Computed values

We ran GGA-PBEsol on O6 Ru1 Sr2 Ti1 (P4/mbm, #127) and found that its net magnetization is 0.14 μB/atom.

We ran GGA-PBE on SmFeSn (Pnma) and found that its formation energy from the elements is -0.33 eV per atom.

When I4 Pb1 Sn1 (R-3m, #166) is calculated with LDA, the G_VRH is 8.22 GPa, the VRH-averaged elastic modulus E is 21.22 GPa, the C11 is 31.56 GPa, the C12 is 11.93 GPa and the C13 is 11.04 GPa.

When a 2D slab of Mo3 Ta1 Te8 is calculated with r²SCAN, the density of states within about 0.2 eV of the Fermi energy is 0.466 states/eV per atom.

When rock salt InN (uniaxial [001] strain of +1.6%, laterally clamped) is calculated with rSCAN, the strain-induced change in total energy is 0.976 meV atom⁻¹ and the axial stress under uniaxial loading (tensile positive) is 3.209 GPa.

We ran PBE+D3(BJ) on O2 Si1 (P6222, #180) ((10-10) biaxial strain, ε = +1.5%) and found that its me* is 0.52 m0. Experiment gives O2 Si1 (amorphous) an electron mass of 0.5 m_e (film, tunnelling effective mass, thermally grown thin oxide, Fowler-Nordheim tunnelling).

We ran rev-vdW-DF2 on Cd3ZnTe4 (P3m1) and found that its atomic volume is 34.5 Å³/atom.

We ran GGA-PBEsol on TaNbN2 (P-6) and found that its atomic volume is 11.2 Å³/atom.

When La3 Si2 (P4/mbm, #127) (pressurized to 1 GPa) is calculated with SevenNet-l3i5 (machine-learned potential), the atomic volume is 27.5 Å³/atom.

We ran PW91 on a 2D slab of Se2 Ti1 (biaxially strained in plane by +2.4%) and found that its electron work function is 5.42 eV.

We ran GGA-PBEsol on Cd2 O1 S1 (P3m1, #156) ((0001) biaxial strain, ε = +1.2%) and found that its strain-induced change in total energy is 1.680 meV atom⁻¹ and its mean in-plane stress σ∥ (positive = tensile) is 1.149 GPa.

We ran HSE06@PBE on Cl2 Nb1 S2 (C2/m, #12) (uniaxial strain ε = -0.8% along [100]) and found that its calculated Eg is 2.33 eV. Experimentally, unstrained Cl2 Nb1 S2 (C2/m) has a band gap of 1.89 eV (single crystal, 298 K, indirect, optical absorption).